formula & space group & case & functional & remark & defect formation enthalpy ΔH$_f$ [eV] \\
\hline
In$_3$GaN$_2$As$_2$ & Amm2, no. 38 & neutral vacancy on the arsenic sublattice, 32-atom cell, μ$_i$ = μ$_i$(pure element) & r2SCAN+SOC & doubtful: it includes the strain energy of another functional's geometry & 0.73 \\
Ca$_2$ZrPd$_9$ & P4/mmm, no. 123 & neutral zirconium self-interstitial, 24-atom cell, μ$_i$ = μ$_i$(pure element) & LDA & doubtful: it includes the strain energy of another functional's geometry & 0.11 \\
K$_3$SiTe$_3$ & C2/m, no. 12 & neutral vacancy on the silicon sublattice, 28-atom cell, μ$_i$ = μ$_i$(pure element) & LDA & - & 2.80 \\
W$_2$MoS$_4$Te$_2$ & - & neutral tellurium-on-sulfur antisite defect (site 4 of 4) in a sheet, 27-atom cell, μ$_i$ = μ$_i$(pure element) & HSE06 & doubtful: it includes the strain energy of another functional's geometry & 0.80 \\
Hf4VC5 & R-3m & neutral C vacancy (site 2 of 3), 30-atom cell, from the pure elements & PBEsol & - & -0.25 \\
Mg$_{14}$YSn & P$\bar{6}$m2, no. 187 & neutral interstitial hydrogen atom, 32-atom cell, μ$_i$ = μ$_i$(pure element) & r²SCAN & - & -0.37 \\
ZrTa$_3$Ir$_4$Si$_4$ & Pm, no. 6 & neutral vacancy on the iridium sublattice (site 3 of 4), 24-atom cell, μ$_i$ = μ$_i$(pure element) & vdW-DF3-opt1 & doubtful: it includes the strain energy of another functional's geometry & 2.73 \\
FeAl$_2$ & Fd$\bar{3}$m, no. 227 & neutral vacancy on the aluminum sublattice (12-fold site), 24-atom host supercell, Al-rich regime & LDA & doubtful: it includes the strain energy of another functional's geometry & 2.43 \\